Calculations on As on O's site in β-Ga2O3 (C2/m) (threefold (two tetrahedral Ga neighbors) O site, charge +1, no free-carrier scattering, 1e20 defects/cm³) with r2SCAN + T-matrix and Boltzmann transport (remark: this method missed its lab check on dopants that give free carriers; the defect's scattering is probably a little low; the longest shear waves are probably too slow) yield an average phonon-defect scattering rate at 1 THz of 0.48 ns⁻¹.

With rev-vdW-DF2, we obtain for the loss of one H atom from adsorbed CH3OH to the Rh(111) surface, leaving CH3O* and H*, at a CO precoverage of 9.9 per nm² (A = 1.01 nm²) (remark: this method missed its lab check on clean surfaces' barriers; the barrier may be too high, as the path starts above the reactants' lowest state) an E_a from the adsorbed reactant of 1.36 eV, a reverse barrier height, E_b,rev, from products at infinite separation on the surface of 0.88 eV, an E_TS − E(gas-phase reactant) of 0.63 eV and a change in apparent activation energy relative to the clean surface, both measured from the gas phase of 0.47 eV.